We ran AM05 on Sn3InNi2 (P-4m2) (remark: doubtful: it includes the strain energy of another functional's geometry) and found that its energy relative to the Pn-3m order is 1.599 meV/atom.